Task: estimate the PBEsol result for HfZrNb2O8 (Pmm2) (remark: doubtful: the average over energy may be far from the value at the Fermi level itself, and can even change the other way).
Answer: DOS within ~0.4 eV of EF 0.482 states/eV per atom

Task: estimate the PW91 result for ZrTaC2 (P4/mmm).
Answer: DOS within ~0.4 eV of EF 0.280 states/eV per atom and energy relative to the ordered R-3m structure 40.17 meV per atom

Task: estimate the LDA result for Mn2GaAl (Pmmm) (spins alternating (010) planes).
Answer: DOS within ~0.4 eV of EF 0.600 states/eV per atom and maximum local spin moment 2.807 μB

Q: What does LDA give for W4As3Te2I3 (Pm)?
A: The DOS within ~0.4 eV of EF is 0.466 states/eV per atom.

Q: What does LDA give for WMo2ReS8 (P-6m2)?
A: The DOS within ~0.4 eV of EF is 0.252 states/eV per atom.

Task: estimate the PBEsol result for Ta5NbN6 (Cm) (+3% uniaxial strain along [100]) (remark: doubtful).
Answer: DOS within ~0.4 eV of EF 0.118 states/eV per atom

Task: estimate the r²SCAN result for Hf2CN (Pmmm).
Answer: DOS within ~0.4 eV of EF 0.210 states/eV per atom and energy relative to the ordered Pm structure -2.584 meV per atom

Q: What does LDA give for ZrCr4Nb3N8 (R3m) (at 10 GPa)?
A: The DOS within ~0.4 eV of EF is 0.460 states/eV per atom, the spin polarization near EF is -3.02 % and the maximum local spin moment is 1.605 μB.

Q: What does PBE give for Zr2AlN3 (I4/mmm)?
A: The DOS within ~0.4 eV of EF is 0.181 states/eV per atom.

Task: estimate the PW91 result for Hf3Zr5N8 (P-6m2) (+1.5% uniaxial strain along [0001]).
Answer: DOS within ~0.4 eV of EF 0.279 states/eV per atom

Q: What does PBEsol give for δ-MoN (P63mc)?
A: The DOS within ~0.4 eV of EF is 0.402 states/eV per atom and the energy relative to the WC-type phase is -99.46 meV per atom.

Q: What does PBE give for LaMn4In8 (I4/mmm)?
A: The DOS within ~0.4 eV of EF is 0.670 states/eV per atom, the spin polarization near EF is -35.98 % and the maximum local spin moment is 2.828 μB.

Task: estimate the PBE result for Au3Ag5Sn8 (Pm).
Answer: DOS within ~0.4 eV of EF 0.342 states/eV per atom

Q: What does PBE+D3(BJ) give for Al3B3N4As2 (P3m1)?
A: The DOS within ~0.4 eV of EF is 0.127 states/eV per atom.

Task: estimate the PBE result for Mo4GaTe8 (F-43m) (+2% biaxial strain in the (001) plane, other dimensions held) (remark: doubtful: the average over energy may be far from the value at the Fermi level itself, and can even change the other way).
Answer: DOS within ~0.4 eV of EF 0.395 states/eV per atom and spin polarization near EF -25.25 %

Task: estimate the WC result for Ni2Cu3Al (Pm).
Answer: DOS within ~0.4 eV of EF 0.760 states/eV per atom, spin polarization near EF -22.52 % and maximum local spin moment 0.343 μB